Calculated properties

ωB97X-D3(BJ) gives the exit-channel complex of the gas-phase Ti(CH3)3I + Al(CH3)3 → Ti(CH3)4 + Al(CH3)2I ligand exchange (in the singlet electronic state) a d(Al–I) for the bond formed by the reaction of 2.63 Å and a Mayer bond index of the Al-I bond that the reaction creates of 0.58.